Simulation summary

At the r²SCAN ΔSCF on r²SCAN+rVV10 geometries level, an N atom (bonded to 2 C and Mo; N-C 1.45 to 1.46 Å, N-Mo 2.00 Å) of intact adsorbed Mo(NMe2)4 on (2×2)-O_hcp/Ru(0001) at θ_O = 0.25 (adsorption density 0.99 nm⁻²) (remark: not checked against measurements; partly dissociated, with a bond stretched by over 18%) shows a core-level N 1s binding-energy shift (relative to N bonded to 2 C and Mo in gaseous Mo(NMe2)4, after adding the adsorbate-free surface's work function) of -0.06 eV, an initial-state part of the N 1s shift (relative to N bonded to 2 C and Mo in gaseous Mo(NMe2)4, after adding the adsorbate-free surface's work function) of 2.37 eV and a final-state (screening) part of the N 1s shift (relative to N bonded to 2 C and Mo in gaseous Mo(NMe2)4, after adding the adsorbate-free surface's work function) of -2.43 eV.

At the ωB97X-D3(BJ) level, gaseous SiF4⁺ (doublet, cation of: silicon tetrafluoride) shows a shortest Si-F distance (center to ligand) of 1.526 Å, a longest Si-F distance (center to ligand) of 1.647 Å, a smallest F-Si-F angle of 75 degrees and a largest F-Si-F angle of 119 degrees.

At the RPBE//rev-vdW-DF2 level, surface-bound C2H5 on the (0001) facet of cobalt (in-plane cell area 0.85 nm²) (remark: not checked against measurements; a forced packing, past saturation) shows a mean formation energy per adsorbate (10.6 per nm², against CH4(g) and H2(g)) of 3.48 eV.

At the r2SCAN level, an In atom (with a share of the trapped electrons; neighbours O at 2.06, 2.20, 2.43 and 2.46 Å; nearest metal Zn at 2.79 Å; 1.67 Å from the defect) at an O vacancy (charge 0; the missing O was bonded to 1 In and 3 Zn; nearest metals In at 1.7 Å, Zn at 1.7 Å, Zn at 1.7 Å, Zn at 2.6 Å and Zn at 3.3 Å) in amorphous In-Zn mixed oxide with a molar In-to-Zn ratio of 1:1 (remark: such values missed their lab check, which had only other elements; a learned potential made the glass; the sign means little, as η is near 1) shows a quadrupole coupling C_Q of ¹¹⁵In of 294 MHz and a field-gradient asymmetry η of 0.98.

At the r²SCAN+rVV10 level, the band of the torsion of OH bonded to Ge (one mode per cell) at the reacting site after the step O-H* + Hf(NMe2)4 → O-Hf(NMe2)3* + HNMe2 on Ge(100)-(2×1) surface made up of H–Ge–Ge–OH dimers with all OH groups on one side of the row (in-plane cell area of 1.3 nm²) (remark: the product may have lower forms) shows a harmonic wavenumber of 786 cm-1 and a harmonic wavenumber with D in place of H of 573 cm-1.

At the r²SCAN+rVV10 level, Sn ad-cluster of 5 atoms on Mo(110) (putative global minimum, unreacted with the surface) (remark: this method missed its lab check) shows a binding energy per atom against isolated adatoms (positive if bound) of 0.09 eV, an energy to detach one atom as an isolated adatom of -0.04 eV, a binding energy per atom against free atoms (positive if bound) of 4.74 eV and an energy to split into adsorbed clusters of 3 and 2 atoms of -0.08 eV.

At the r²SCAN with HSE06 band edges level, fluorine at an interstitial site in paratellurite (tellurium dioxide) (dopant-favourable growth limit, μ_F − μ_F(elemental) = -2.67 eV) (remark: a lower state may be missing; not checked against measurements) shows a formation energy with Fermi level at valence band top (charge +1) of 0.49 eV, a formation energy with Fermi level at valence band top (charge -1) of 3.42 eV and a formation energy with Fermi level in mid gap of 1.33 eV.

At the HSE06 on r²SCAN geometries level, a Zn atom (bonded to 4 O; 2.62 Å from the defect) at interstitial H (charge +1; as a hydroxyl; nearest metals Zn at 2.5 Å, Zn at 2.5 Å, Zn at 2.5 Å, Zn at 2.6 Å and Zn at 2.7 Å) in amorphous In-Zn mixed oxide with a molar In-to-Zn ratio of 1:3 (remark: such values missed their lab check; a learned potential made the glass; the sign means little, as η is near 1) shows a quadrupole coupling C_Q of ⁶⁷Zn of 18.6 MHz.

At the HISS level, a phosphorus substitutional on oxygen in low quartz (silica) (net spin moment: 0 μB for charge +3, 1 μB for charge +2) (remark: it has rearranged away from the named sites; one charge is never the lowest (negative U); a lower electronic state was found; an unsure charge correction; one vibration describes it poorly; such barriers missed their lab check, and real ones can be far lower) shows a Marcus capture barrier (electron capture at charge +3) of 2.17 eV, a classical capture barrier from the configuration-coordinate curves (hole capture at charge +2) of 0.04 eV and a Marcus capture barrier (hole capture at charge +2) of 0.04 eV.

At the a mean-field microkinetic model on optB88-vdW//rev-vdW-DF2 (worse than guessing on published processes) level, thermal ALD of CuAl2 on Al-terminated θ-CuAl2(001) from [Cu(iPr-amd)]2, then AlH(CH3)2 (doses: 10 Pa for 2 s then 100 Pa for 10 s, with 5 s purges, iPr-amd: N,N'-diisopropylacetamidinate) (remark: this model missed its lab check; the precursor already loosens a ligand as it lands; the model has no sink for the precursor's carbon, so any that stays limits growth; saturation is unsure, as dense layers rebuild the surface; the cycles deposit an excess of the co-reactant's metal, off the film's composition, with solid AlN favoured; the co-reactant alone keeps depositing its own metal; may be a numerical spike) shows a net Al growth per cycle (200 °C) of 5300 atoms/nm² and a net Cu growth per cycle (200 °C) of 2.1 atoms/nm².

According to HSE06 (partly with r²SCAN force constants) + T-matrix and Boltzmann transport, Be on Si's site in 3C-SiC in F-43m (charge -1, 1 unpaired electron, no free-carrier scattering) (remark: the same calculation in r2SCAN missed its lab check on dopants that give free carriers; the defect's scattering is probably a little low; leaves out scattering by the defect's spin or reorientation; may not be converged in the phonon mesh; from a small supercell, whose images affect the defect strongly) has a lattice thermal conductivity at 300 K (1e17 defects/cm³) of 541 W/(m K), a lattice thermal conductivity at 300 K (1e18 defects/cm³) of 534 W/(m K), a lattice thermal conductivity at 300 K (1e19 defects/cm³) of 484 W/(m K), a lattice thermal conductivity at 300 K (1e20 defects/cm³) of 300 W/(m K) and a lattice thermal conductivity at 300 K (1e21 defects/cm³) of 122 W/(m K).

At the ωB97M-V//ωB97X-D3(BJ) level, gaseous Mo(O)Et (name: ethyloxomolybdenum) (remark: not checked against measurements) shows a vertical ionization energy of 7.24 eV and a vertical electron affinity of 0.69 eV.

According to CCSD(T)//ωB97X-D3(BJ), gaseous GaH(OH) (name: hydrido(hydroxo)gallium) (remark: not checked against measurements) has a vertical ionization energy of 8.24 eV, an adiabatic ionization energy of 7.27 eV, a vertical electron affinity of 1.06 eV, an adiabatic electron affinity of 1.44 eV and an anion vertical detachment energy of 1.91 eV.

According to HSE06, an O vacancy near the interface of amorphous HfO2 on amorphous InGa3Zn2O8 (1.4 Å into the amorphous InGa3Zn2O8 from interface 1, at a site bonded to 2 Ga + 1 Hf) (remark: one site in one model; a metastable level; the glass itself may hold the carrier; includes a wider rearrangement of the stack; not converged with the cell's size; this method missed its lab check; includes rebonding) has a vertical level above valence band of amorphous InGa3Zn2O8 (charge +1 to 0) of 3.64 eV, a relaxation energy after the vertical transition (charge +1 to 0) of 1.55 eV and a mass-weighted displacement ΔQ between the charge states (+1/0) of 21.1 amu^½ Å.

According to PBEsol ΔSCF on HSE06 geometries, an Al atom (bonded to 3 O at 1.84 to 1.86 Å and 1 Zr at 3.18 Å; 1.6 Å from the defect's centre; 0.2 Å into the amorphous ZrO2 from the interface) at an O vacancy (charge 0; 1.7 Å into the amorphous ZrO2 from the interface) in a stack of amorphous Al2O3 capped with amorphous ZrO2 (remark: atoms' shifts narrowly missed their lab check; one small model of the interface; the frozen core made Al's shifts 12% off in test molecules) has a core-level Al 2p binding-energy shift (relative to the same atom without the defect) of -1.07 eV, an initial-state part of the Al 2p shift (relative to the same atom without the defect) of -0.42 eV and a final-state (screening) part of the Al 2p shift (relative to the same atom without the defect) of -0.65 eV.

According to r²SCAN+rVV10, a surface Ga atom (bonded to 3 N, and to C of the adsorbate; 0.2 Å above the adsorbate-free surface's top heavy atom) beside reacted InMe3 (split into CH3In (on Ga and N), CH3 (on N) and CH3 (on Ga)) on bare GaN(10-10) (coverage 1.01 per nm²) (remark: other products may be lower) has a shortest bond length Ga-N of 1.89 Å, a longest bond length Ga-N of 2.02 Å and a bond length Ga-C (to the adsorbate) of 1.98 Å.

According to r²SCAN ΔSCF on r²SCAN+rVV10 geometries, a surface Ti atom (bonded to H and 8 Si, and to C and Al of the adsorbate; 0.1 Å above the adsorbate-free surface's top heavy atom) beside intact adsorbed AlEt3 on clean C54 TiSi2(001) surface (adsorption density 0.64 nm⁻²) (remark: its lab check passed, but had no case like this; the thin slab distorts; the surface is metastable, as it has a lower form) has a core-level Ti 2p3/2 binding-energy shift (relative to the substrate's own line) of 0.72 eV, an initial-state part of the Ti 2p3/2 shift (relative to the substrate's own line) of 1.08 eV and a final-state (screening) part of the Ti 2p3/2 shift (relative to the substrate's own line) of -0.36 eV.

At the scalar-relativistic CCSD(T) level, the N–Pt pair (neutral atoms, isolated) (lowest electronic state found, relative to the separated-atom limit) (remark: not checked against measurements) shows an interaction energy (0.5 Å apart) of 833.4 eV, an interaction energy (0.6 Å apart) of 458.4 eV and an interaction energy (0.7 Å apart) of 253.4 eV.

According to r²SCAN+rVV10, a free-standing (111) film of 2 cation layers cut from polar orthorhombic (Pca21) HfO2 (polar axis c, with 4 × (O replaced by 2 F) on each face per 45 Å² cell, faces named by its polarization as cut) (remark: not checked against measurements) has an energy of the crystal that it was cut from relative to the bulk monoclinic (P21/c) phase of 44.8 meV per cation.

According to r2SCAN, an O atom (of a hydroxyl; neighbours Zn at 2.06 Å (which has 4 O), Zn at 2.07 Å (4 O), In at 2.24 Å (6 O); H at 0.969 Å; 0.97 Å from the defect) at interstitial H (charge -1; as a hydroxyl; nearest metals Zn at 2.6 Å, Zn at 2.7 Å, In at 2.7 Å, In at 2.9 Å and Zn at 3.4 Å) in amorphous InGaZnO4 (remark: not checked against measurements; a learned potential made the glass; it may ionize in a larger cell; metals trap two of the electrons, and in HSE06 such forms are almost never as stable as charge +1; without the cell's charged background, about 0.2 eV higher per unit of positive charge; with the core hole its sign may differ) has an initial-state O 1s binding-energy shift (relative to its element's mean in the defect-free film) of 1.24 eV and an initial-state O 1s binding-energy shift (relative to the same atom without the defect) of 0.79 eV.

According to rev-vdW-DF2, the surface reaction AlI(ads) → Al(ads) + I(ads) on Al/Sc-terminated Al3Sc(111) has a Al-I distance in the transition state (breaking bond) of 3.23 Å, a magnitude of the transition state's imaginary frequency (rigid slab) of 32 cm-1, a net Bader charge on the adsorbate in the transition state of -0.41 e and a zero-point correction to the forward barrier of -0.02 eV.

According to CCSD(T)//PBE0-D3(BJ), the gas-phase reaction PCl5 → PCl4 + Cl has a bond dissociation enthalpy at 298 K of 230.7 kJ/mol.

According to LAK + Boltzmann transport with a constant mean free path, In4NiSr in Cmcm, No. 63 (r²SCAN geometry, a < c < b setting) (remark: the same calculation in r2SCAN missed its lab check) has an ordinary weak-field Hall coefficient at 295 K (negative if electron-like) (field along a) of -1.32 ×10⁻¹⁰ m³/C, an ordinary weak-field Hall coefficient at 295 K (negative if electron-like) (field along b) of 0.054 ×10⁻¹⁰ m³/C, an ordinary weak-field Hall coefficient at 295 K (negative if electron-like) (field along c) of 3.32 ×10⁻¹⁰ m³/C and an ordinary weak-field Hall coefficient at 295 K (negative if electron-like) (averaged over directions) of 0.683 ×10⁻¹⁰ m³/C.

According to r²SCAN-D4//ωB97X-D3(BJ), gaseous TiCl4(PMe3) (name: tetrachloro(trimethylphosphine)titanium) (remark: not checked against measurements) has a vertical ionization energy of 8.78 eV, an adiabatic ionization energy of 8.02 eV, a vertical electron affinity of 1.64 eV, an adiabatic electron affinity of 2.15 eV and an anion vertical detachment energy of 2.40 eV.